DFT results

r²SCAN-D4//PBE0-D3(BJ) gives the gas-phase reaction TiCp2(NEt2)2 → TiCp2(NEt2) + NEt2 (remark: not checked against measurements) a bond dissociation enthalpy, ΔH_298 of 163.1 kJ/mol.

ωB97M(2)//PBE0-D3(BJ) predicts that the gas-phase reaction B(NHtBu)3 → B(NHtBu)2 + NHtBu (remark: not checked against measurements) has a bond dissociation enthalpy, ΔH_298 of 478.2 kJ/mol.

ωB97M(2)//PBE0-D3(BJ) gives the gas-phase reaction Nb(iBu)Cl4 → NbCl4 + iBu (remark: not checked against measurements) a bond dissociation enthalpy, ΔH_298 of 167.5 kJ/mol.

PBE0-D3(BJ) predicts that the gas-phase reaction WF5(NEtMe) → WF5 + NEtMe (remark: not checked against measurements) has a bond dissociation enthalpy, ΔH_298 of 293.3 kJ/mol and an entropy change of the reaction at 298 K and 1 bar of 204 J/(mol K).

ωB97M(2)//PBE0-D3(BJ) predicts that the gas-phase reaction GaH2(OiPr) → GaH(OiPr) + H (remark: not checked against measurements) has a bond dissociation enthalpy, ΔH_298 of 335.5 kJ/mol.

r²SCAN-D4//PBE0-D3(BJ) predicts that the gas-phase reaction SbH2(NiPr2) → SbH2 + NiPr2 (remark: not checked against measurements) has a bond dissociation enthalpy, ΔH_298 of 169.2 kJ/mol.

ωB97M-V//PBE0-D3(BJ) gives the gas-phase reaction SbH2(iBu) → SbH2 + iBu a bond dissociation enthalpy, ΔH_298 of 226.2 kJ/mol, a Gibbs free energy of reaction at 298 K and 1 bar of 175 kJ/mol, a Gibbs free energy of reaction at 500 K and 1 bar of 139 kJ/mol and a Gibbs free energy of reaction at 700 K and 1 bar of 103 kJ/mol.

CCSD(T)//PBE0-D3(BJ) gives the gas-phase reaction AlBr3(AsH3) → AlBr3 + AsH3 a bond dissociation enthalpy, ΔH_298 of 58.0 kJ/mol.

ωB97M-V//PBE0-D3(BJ) predicts that the gas-phase reaction CF2Cl2 → CF2Cl + Cl has a bond dissociation enthalpy, ΔH_298 of 343.9 kJ/mol, a Gibbs free energy of reaction at 298 K and 1 bar of 299 kJ/mol, a Gibbs free energy of reaction at 500 K and 1 bar of 269 kJ/mol and a Gibbs free energy of reaction at 700 K and 1 bar of 239 kJ/mol.

r²SCAN-D4//PBE0-D3(BJ) predicts that the gas-phase reaction WCl5(NHMe2) → WCl5 + HNMe2 (remark: this method missed its lab check; spin-orbit coupling is treated only roughly) has a bond dissociation enthalpy, ΔH_298 of 121.1 kJ/mol.

ωB97M-V//PBE0-D3(BJ) gives the gas-phase reaction SnH3(OtBu) → SnH3 + OtBu (remark: not checked against measurements) a bond dissociation enthalpy, ΔH_298 of 324.0 kJ/mol, a Gibbs free energy of reaction at 298 K and 1 bar of 276 kJ/mol, a Gibbs free energy of reaction at 500 K and 1 bar of 241 kJ/mol and a Gibbs free energy of reaction at 700 K and 1 bar of 208 kJ/mol.

ωB97M(2)//PBE0-D3(BJ) gives the gas-phase reaction RhCp(CO)(OH2) → RhCp(CO) + H2O (remark: not checked against measurements; a ground state's spin is unsure) a bond dissociation enthalpy, ΔH_298 of 81.3 kJ/mol.

r²SCAN-D4//PBE0-D3(BJ) predicts that the gas-phase reaction In(triaz)3 → In(triaz)2 + triaz (triaz: 1,3-diisopropyltriazenido) (remark: not checked against measurements) has a bond dissociation enthalpy, ΔH_298 of 297.0 kJ/mol.

PBE0-D3(BJ) predicts that the gas-phase reaction Fe(CO)4(PF3) → Fe(CO)3(PF3) + CO (remark: this method missed its lab check) has a bond dissociation enthalpy, ΔH_298 of 160.3 kJ/mol and an entropy change of the reaction at 298 K and 1 bar of 175 J/(mol K).

r²SCAN-D4//PBE0-D3(BJ) predicts that the gas-phase reaction SiF2(OH)2 → SiF(OH)2 + F has a bond dissociation enthalpy, ΔH_298 of 665.2 kJ/mol.

r²SCAN-D4//PBE0-D3(BJ) gives the gas-phase reaction CH2I2 → CHI2 + H a bond dissociation enthalpy, ΔH_298 of 380.6 kJ/mol.

ωB97M(2)//PBE0-D3(BJ) predicts that the gas-phase reaction AlH2Br → AlH2 + Br (remark: not checked against measurements) has a bond dissociation enthalpy, ΔH_298 of 435.2 kJ/mol.

PBE0-D3(BJ) predicts that the gas-phase reaction Si(NCO)(NMe2)3 → Si(NMe2)3 + NCO (remark: not checked against measurements) has a bond dissociation enthalpy, ΔH_298 of 516.9 kJ/mol and an entropy change of the reaction at 298 K and 1 bar of 178 J/(mol K).

CCSD(T)//PBE0-D3(BJ) gives the gas-phase reaction MoCp(allyl)(CO)2 → MoCp(CO)2 + allyl (remark: not checked against measurements; a ground state's spin is unsure; the program warned about an electronic state) a bond dissociation enthalpy, ΔH_298 of 353.7 kJ/mol.

r²SCAN-D4//PBE0-D3(BJ) predicts that the gas-phase reaction InMe2(vinyl) → InMe2 + vinyl (remark: not checked against measurements) has a bond dissociation enthalpy, ΔH_298 of 271.2 kJ/mol.

PBE0-D3(BJ) gives the gas-phase reaction InCl2(hmds) → InCl2 + hmds (hmds: bis(trimethylsilyl)amido) (remark: not checked against measurements) a bond dissociation enthalpy, ΔH_298 of 308.7 kJ/mol and an entropy change of the reaction at 298 K and 1 bar of 206 J/(mol K).

r²SCAN-D4//PBE0-D3(BJ) predicts that the gas-phase reaction SeH(NCO) → SeH + NCO (remark: not checked against measurements) has a bond dissociation enthalpy, ΔH_298 of 236.6 kJ/mol.

ωB97M-V//PBE0-D3(BJ) predicts that the gas-phase reaction Cr(acac)3 → Cr(acac)2 + acac (acac: acetylacetonato) (remark: not checked against measurements) has a bond dissociation enthalpy, ΔH_298 of 315.0 kJ/mol, a Gibbs free energy of reaction at 298 K and 1 bar of 247 kJ/mol, a Gibbs free energy of reaction at 500 K and 1 bar of 199 kJ/mol and a Gibbs free energy of reaction at 700 K and 1 bar of 152 kJ/mol.

PBE0-D3(BJ) predicts that the gas-phase reaction Sn(NiPr2)4 → Sn(NiPr2)3 + NiPr2 (remark: not checked against measurements) has a bond dissociation enthalpy, ΔH_298 of 181.0 kJ/mol and an entropy change of the reaction at 298 K and 1 bar of 247 J/(mol K).